Calculated properties

| Crystal | Space group | Functional | Average volume per atom [Å^3/atom] |
|---|---|---|---|
| KZnSbBr2Cl4 | C2 | r2SCAN+rVV10 | 29.6 |